{"formula": "clean monoclinic HfO2(-111) surface", "case": "one impact of a neutral 15 eV Ar atom, incident along the normal, aimed at a point 0.1 Å from the highest atom, which is O, on a line that passes 0.10 Å from O at the top and 1.82 Å from Hf 0.9 Å below the top, slab at 0 K, depths below the host's highest atom, negative above it", "xc": "r2SCAN molecular dynamics", "remark": "one trajectory, not a mean", "kinetic energy of the impinging particle at a simulation time of 93.8 fs [eV]": 1.28, "kinetic energy of the impinging particle at a simulation time of 120.8 fs [eV]": 1.29}
{"formula": "non-crystalline In-Ga oxide of metal composition In:Ga = 1:1", "case": "In atom (neighbours O at 2.00, 2.02, 2.10 and 2.14 Å; nearest metal In at 3.19 Å), quenched, defect-free, sample ID 4", "xc": "r2SCAN ΔSCF", "remark": "not checked against measurements; a learned potential made the glass", "EB(In 3d) − ⟨EB(In 3d, defect-free film)⟩ [eV]": -0.44}
{"formula": "second transition state in the aqueous cleavage of the Si-N bond of Si(NHSiH3)2F-NHSiH3 (a cluster model of silicon nitride) by H3PO4 with H3O⁺", "case": "3 further explicit waters, etchant at 1 mol/L, its parts already together, associative path; at this point: Si-N breaks", "xc": "B3LYP-D4/C-PCM", "interatomic distance r(Si-N) for the bond to the departing group [Å]": 3.315, "magnitude of the imaginary wavenumber [cm-1]": 47}
{"formula": "CHCHCHCHCH* + O* → CHCHCHCHC* + OH* on Co(0001)", "xc": "harmonic transition-state theory on optB88-vdW//rev-vdW-DF2", "remark": "the same calculation in rev-vdW-DF2 missed its lab check on barriers", "log10 of the forward rate constant in site⁻¹ s⁻¹ at 200 °C and unit coverages": 2.3, "log10 of the forward rate constant in site⁻¹ s⁻¹ at 300 °C and unit coverages": 4.2, "log10 of the forward rate constant in site⁻¹ s⁻¹ at 400 °C and unit coverages": 5.6, "common logarithm of the rate constant of the back reaction in s⁻¹ per site, at 300 °C and unit coverages": 4.8}
{"formula": "amorphous In-Ga-Zn oxide (In:Ga:Zn = 1:3:6)", "case": "O atom (bonded to 1 Ga and 3 Zn; 3.93 Å from the defect) at interstitial H (charge +1; as a hydroxyl; nearest metals Ga at 2.4 Å, Zn at 2.4 Å, Zn at 2.6 Å, Ga at 3.2 Å and Zn at 3.4 Å)", "xc": "HSE06 on r2SCAN geometries", "remark": "such values missed their lab check; a learned potential made the glass", "¹⁷O NMR quadrupolar coupling parameter C_Q [MHz]": -2.50}
{"formula": "Cu", "sg": "Fm-3m, cubic", "case": "interstitial N paired with Zn substituting for Cu, cell with 108 lattice sites, defect–defect distance 4.02 Å, 1 bridging host atom, N 6-fold coordinated to Cu", "xc": "PBEsol on rescaled r2SCAN geometries", "remark": "not checked against measurements", "pair binding energy (positive when binding is favorable) [eV]": 0.005}
{"formula": "Al", "sg": "Fm-3m", "case": "interstitial F at the 1/2⟨110⟩ 60° dislocation, Burgers vector 1/2⟨110⟩, line along ⟨110⟩, glide plane (111), one defect per 8.5 Å of line", "xc": "PBEsol", "remark": "the same calculation in r2SCAN missed its lab check", "segregation energy to the dislocation, sign chosen so that positive means attraction [eV]": 0.54}
{"formula": "Ru(CH3)(CO)2 adsorbed on Ru(0001)", "xc": "optB88-vdW//rev-vdW-DF2", "remark": "the same calculation in rev-vdW-DF2 missed its lab check", "ΔE_form (ref. Ru(s), CH4(g), H2O(g), H2(g)) [eV]": 3.07}
{"formula": "an extra Mo atom in organosilicate glass (SiCOH) with one methyl group to each Si", "case": "charge 0, mean over cells' lowest sites", "xc": "r2SCAN", "remark": "the glass is a bond-switching model", "atoms-in-molecules (AIM) charge on Mo [e]": 1.02, "net magnetic moment (spin) [μB]": 4}
{"formula": "(101) symmetric tilt grain boundary about the [010] axis in θ-CuAl2, with Ti replacing Al", "case": "with 1.08 solute atoms per square nanometre", "xc": "PBEsol", "remark": "not checked against measurements; a lower structure of the clean boundary exists", "segregation energy at the most favorable site relative to the corresponding bulk CuAl2 site, negative if segregating [eV]": -0.09}
{"formula": "amorphous Ga-Zn oxide (Ga:Zn = 1:2)", "case": "Ga atom (neighbours O at 1.80, 1.82 and 1.87 Å; H at 1.69 Å; nearest metal Zn at 3.08 Å; 1.69 Å from the defect) at an O vacancy holding two H (charge +2; as one H on metal and a hydroxyl; the missing O was bonded to 2 Ga and 1 Zn; nearest metals Ga at 1.8 Å, Ga at 1.9 Å, Zn at 2.3 Å, Zn at 2.7 Å and Zn at 3.6 Å)", "xc": "r2SCAN", "remark": "not checked against measurements; a learned potential made the glass; without the cell's charged background, about 0.2 eV higher per unit of positive charge; with the core hole its sign may differ", "Ga 1s binding energy shift in the initial-state approximation, relative to the Ga mean in the pristine film [eV]": 1.15, "initial-state ΔBE(Ga 1s) vs. the same atom without the defect [eV]": 1.39}
{"formula": "gas-phase oxidative addition of SiH4 to MoCl4 to form MoH(SiH3)Cl4", "xc": "CCSD(T)//ωB97X-D3(BJ)", "remark": "the same calculation in ωB97M-V missed its lab check on activation energies; part of the path wasn't followed, so the barrier may be higher; its basis overbinds saddles with such heavy atoms, so the barrier is probably too low", "singlet TS enthalpy at 298 K with respect to the isolated reactants [kJ/mol]": 113.4}
{"formula": "mixed OH- and H-terminated Si(100)-(2×1), one of each on every dimer, OH all on one side of the dimer row", "case": "reaction O-H* + O-HfCl3* → (O)2HfCl2* + HCl (later ligand exchange; following O-H* + HfCl4 → O-HfCl3* + HCl; the grafted Hf is bonded to one O and one OH of the surface), surface cell area 1.18 nm²", "xc": "r2SCAN+rVV10", "E_ZPE(TS) − E_ZPE(initial state) [eV]": -0.13, "change in the reaction energy on including ZPE, with the products fully separated [eV]": -0.13}
{"formula": "HCl on amorphous Si2N2O with NH2, OH and NH surface densities of 1.7, 3.4 and 3.4 nm⁻²", "case": "coverage 0.85 per nm², reacted: split into Cl (unbound) and H (on N), 1 Cl-H bond opened", "xc": "ωB97M-V//r2SCAN+rVV10", "remark": "not checked against measurements; one small patch, and a learned potential made the glass; the surface is metastable, as it has a lower form; other products may be lower", "E_ads for reactive adsorption from the gas phase (negative if exothermic) [eV]": -0.97}
{"formula": "bixbyite In2O3", "sg": "Ia-3, cubic", "case": "vacancy–hydrogen complex (V_O–H_i), defect charge +1, C1 point symmetry", "xc": "HSE06 at r2SCAN's lattice", "remark": "the H fills the vacancy", "shortest H–In bond length at the defect [Å]": 2.058}
{"formula": "the reactant complex of the gas-phase ligand exchange WH2Cp2 + Al(CH3)3 → WH(CH3)Cp2 + AlH(CH3)2", "case": "singlet", "xc": "ωB97X-D3(BJ)", "distance between the Al and H atoms that become bonded in the reaction [Å]": 1.95, "Al-H MBO (bond formed on reaction)": 0.15}
{"formula": "gas-phase dissociative electron attachment e⁻ + IrCp(SMe2) → IrCp⁻ + Me2S", "xc": "B2GP-PLYP-D3(BJ)//ωB97X-D3(BJ)", "remark": "not checked against measurements; a ground state's spin is unsure", "thermochemical reaction threshold ΔE(0 K) [eV]": 1.32}
{"formula": "amorphous InGaZnO_x (In/Ga/Zn molar ratio 3/1/2)", "case": "O atom (bonded to 2 In and 1 Ga; 3.11 Å from the defect) at interstitial H (charge -1; as H on metal; nearest metals In at 1.7 Å, Ga at 2.9 Å, In at 3.0 Å, In at 3.4 Å and In at 3.4 Å)", "xc": "LAK on r2SCAN geometries", "remark": "such values missed their lab check; a learned potential made the glass; usually not the lowest form at this charge", "¹⁷O NMR quadrupolar coupling parameter C_Q [MHz]": 4.28}
{"formula": "monoclinic HfO2(001) film on an amorphous SiO2 substrate", "case": "O atom (bonded to 2 Hf at 1.91 to 1.99 Å with an angle of 158°; 2.6 Å from the defect's centre; 0.6 Å into the monoclinic HfO2 from the interface) at an O vacancy with added 2 H (charge -2; 1.2 Å into the monoclinic HfO2 from the interface) in a stack", "xc": "r2SCAN ΔSCF on HSE06 geometries", "remark": "atoms' shifts narrowly missed their lab check; one small model of the interface", "O 1s XPS peak shift on the binding-energy scale, measured from the mean position inside the defect-free monoclinic-phase HfO2 [eV]": -1.59}
{"formula": "AlClF on the Al/Ir-terminated (110) surface of IrAl", "xc": "RPBE//rev-vdW-DF2", "remark": "the same calculation in rev-vdW-DF2 missed its lab check", "ΔE_form (ref. Al(s), HCl(g), HF(g), H2(g)) [eV]": -3.78}
{"formula": "bare TiN(100) vs. a-Al2O3, σ(OH) = 7.2 nm⁻²", "case": "initial uptake of MoO2Cl2 after the inhibitor butyltrihydroxysilane (100 Pa; a layer with a one-molecule gap in each cell wherever it stays), precursor supplied at 10 Pa", "xc": "transition-state theory on rev-vdW-DF2//r2SCAN+rVV10 (no better than guessing on published processes)", "remark": "this method missed its lab check on sticking probabilities; first steps on ideal surfaces, not a film's selectivity; one patch of a glass that a learned potential made; the limits are for a further step that takes 1 s or no time; the slab has a lower form; this approach missed its lab check on selectivity; uptake on Al2O3 may be too high; uptake on TiN(100) is rough", "lower limit of the base-10 logarithm of the rate of uptake on TiN(100) relative to that on Al2O3 at 250 °C": -8.1, "upper bound of the log10 uptake-rate ratio of TiN(100) to Al2O3 at 250 °C": -5.1}
{"formula": "Si-terminated bare CoSi2(111) surface (outermost trilayer Si-Co-Si)", "case": "surface Co atom (bonded to 7 Si, and to N of the adsorbate; 0.2 Å below the adsorbate-free surface's top heavy atom) beside intact adsorbed N2, at a coverage of 0.91/nm²", "xc": "RPBE ΔSCF on r2SCAN+rVV10 geometries", "remark": "its lab check passed, but had no case like this; its calibration, in a metal, may not carry over", "Co 2p3/2 core-electron binding energy (CEBE) from EF on a scale anchored to one measured line [eV]": 778.71}
{"formula": "ZrO2 (polar orthorhombic Pca2₁) doped with Zn on 3.12% of the cation sublattice and charge-balanced by vacancies on 1.56% of O sites", "case": "(001) thin film under 0% epitaxial strain, equal biaxial, one Zr31ZnO63 SQS supercell, single-domain, Cartesian 1 along the longest lattice vector of the polar cell, 3 along +P with fluorite as the zero of polarization", "xc": "r2SCAN", "remark": "not checked against measurements", "piezoelectric stress constant e33 [C/m²]": -1.31, "piezoelectric stress constant e31 [C/m²]": -1.86, "piezoelectric stress constant e32 [C/m²]": -1.89, "piezoelectric stress constant e15 [C/m²]": -0.26, "piezoelectric stress constant e24 [C/m²]": 0.69}
{"formula": "α-cristobalite SiO2(101) with 4.9 single silanols per nm²", "case": "C atom (in C2H7AlN; bonded to 3 H and C) of the adsorbed product of the step O-AlEt2* + NH3 → O-AlEt(NH2)* + C2H6 (earlier: AlEt3 monomer binds at O-H and loses Et as C2H6), coverage 0.61 per nm²", "xc": "r2SCAN on r2SCAN+rVV10 geometries", "remark": "the product may have lower forms", "Bader effective charge of carbon in the ground state [e]": 0.05, "Bader charge on C in the core-hole state, including the charge of the hole [e]": -1.07, "ΔN_Bader of the adsorbate (core-hole state minus ground state, overestimates charge transfer)": 0.06}